Calculated properties

Crystal & Symmetry & Case & Theory & Remark & Result \\
\hline
rutile TiO$_{2}$ codoped with 1 Al_Ti and 1 Cl_O per 16 f.u. & - & Cm symmetry, lowest in energy of the configurations tested, zero-stress cell, axes as in ideal rutile (a ≤ b), single domain at constant strain and 0 K & PBEsol & the same calculation in r2SCAN+rVV10 missed its lab check; the rutile cell can't hold a distortion that may lower it; a very soft mode makes the permittivity uncertain along one axis; the cell is polar, so this may be a frozen ferroelectric's response; undoped rutile TiO2 comes out much too soft & average static dielectric constant 232; ε$_{s}$ along a 121; static relative permittivity along the b axis 121; ε$_{c}$(0) 455 \\
monoclinic ordered Hf$_{0.5}$Zr$_{0.5}$O$_{2}$ & Pc & C$_\text{O}$-H$_\text{i}$ associate, polar orthorhombic phase, Hf and Zr in alternate (001) planes, charge 0, spin 1/2, on the O site with 2 Hf and 1 Zr at a mean 2.11 Å, about C1 symmetry, nucleus: O with 2 Hf at 2.04 to 2.19 Å and 1 Zr at 2.14 Å, 2.63 Å from the atom with the most spin & PBEsol on HSE06 geometries & this charge is never the stable one & ¹⁷O isotropic hyperfine coupling constant -17.7 MHz; anisotropic ¹⁷O hyperfine coupling constant b (A∥ = a + 2b) -10.4 MHz; ¹⁷O C$_{Q}$ 1.01 MHz; local spin population from Voronoi analysis 0.067 electrons \\